Simulation summary

r2SCAN+rVV10 run on methylated amorphous SiO2 with 2.8 Si-CH3/nm² and 1.4 OH/nm² (model of SiOCH), reaction BuSH → SBu* + H* (by S-H scission, opening one of the surface's Si-O bonds; BuSH = butanethiol), lateral cell area: 1.45 nm² (remark: one patch of a glass that a learned potential made; the slab may have a lower form) finished: H–O separation at the saddle point for the bond that forms = 1.23 Å, S–Si separation at the saddle point for the bond that forms = 2.34 Å, dTS(S–H) of the bond cleaved in the reaction = 1.61 Å, dTS(O–Si) of the bond cleaved in the reaction = 1.84 Å, lower bound on ν_imag of the transition state = 959 cm^-1